Simulation summary

LAK on r2SCAN geometries predicts that an In atom (bonded to 6 O at 2.09 to 2.45 Å) in InGaZnO₄ (amorphous, quench rate = 270 K/ps) (defect-free, quenched sample 1) (remark: such values missed their lab check, which had only other elements; a learned potential made the glass) has a quadrupole coupling constant C_Q of ¹¹⁵In of 186 MHz.